We ran PBE0@PBE on an atomically thin sheet of ordered Mo0.25W0.75STe (remark: doubtful) and found that its VBM depth below vacuum is 6.31 eV. When a sheet of HfSSe (C2/m) (2 layers) is calculated with DFT (LDA), the VBM depth below vacuum is 5.87 eV. We ran DFT-PBE on the (11-20) face of trigonal Sn2GeSeTe2 (P3m1) (8.7 Å film) and found that its VBM depth below vacuum is 4.71 eV. When an atomically thin sheet of ordered Sn0.5Ge0.5Se is calculated with SCAN (remark: doubtful), the VBM depth below vacuum is 4.92 eV. We ran DFT-PBE on the (11-20) face of rhombohedral aluminum carbide (R-3m) (5.0 Å film) and found that its VBM depth below vacuum is 4.64 eV. We ran HSEsol on the (001) face of cristobalite silica (P41212) (8.6 Å film) and found that its VBM depth below vacuum is 9.18 eV. In experiments on SiO2 (amorphous), the ionisation energy is 9.4 eV. We ran HSE06@PBE on the (100) face of orthorhombic ordered In0.5Ga0.5P (Pmn21) (4.0 Å film) and found that its VBM depth below vacuum is 6.13 eV. We ran DFT-PBEsol on the (10-10) face of indium nitride (InN) (9.2 Å film) and found that its VBM depth below vacuum is 5.19 eV.